DFT results

According to HSE06@PBE, lead monoselenide (Cmcm) has a calculated band gap Eg of 1.24 eV. Experiment gives PbSe (Fm-3m) a band gap of 0.28 eV (direct).

At the PBEsol+DMFT level, LaRuGe2 (P21/m) shows a calculated band gap Eg of 0.00 eV.

At the LDA level, C4H9N5 (C2/c) ((001) plane strained biaxially by -1.5%, remaining dimensions unchanged) shows a calculated band gap Eg of 5.01 eV.

According to rev-vdW-DF2, ordered TaSe0.25S2.75 (Pm) (+1% (010) biaxial strain) has a calculated band gap Eg of 0.00 eV.

At the r2SCAN level, orthorhombic MnCoSi ((001) plane strained biaxially by +3%, remaining dimensions unchanged) shows a calculated band gap Eg of 0.00 eV.

According to r2SCAN, CuInSb (I4mm) (in the unit cell of AgInSb) has a calculated band gap Eg of 0.00 eV.

At the HSE06 level, SC16 GaAs (Pa-3) (+0.8% biaxial strain in the (001) plane) shows a calculated band gap Eg of 0.00 eV. When unstrained GaAs (phase not stated) is measured, the band gap is 1.4 eV (direct, absorption edge).

According to LDA+U, Ti4AlN3 (P63/mmc) (+1% (10-10) biaxial strain) has a calculated band gap Eg of 0.00 eV. Experimentally, unstrained Ti4AlN3 (P63/mmc) has a band gap of 0 eV (a metal, no gap).

According to HSE06, PbTaNO2 (Imma) has a calculated band gap Eg of 1.79 eV.

At the HSE06 level, ZrAu7 (Fm-3m) shows a calculated band gap Eg of 0.00 eV.

At the HSE06 level, Rb2TlCl5 (I4mm) (in the unit cell of Cs2TlCl5) shows a calculated band gap Eg of 3.61 eV.

According to HSE06, TiVRh (P2/c) (under an applied pressure of 20 GPa) has a calculated band gap Eg of 0.00 eV.